With r2SCAN meta-GGA, we obtain for the (101) surface of Sc2TiAl6 (space group I41/amd) an E_surf of 1.56 J m-2.